Calculated properties

B₂ReTi₂ [P4/mbm, no. 127] | r²SCAN | calculated band gap 0.00 eV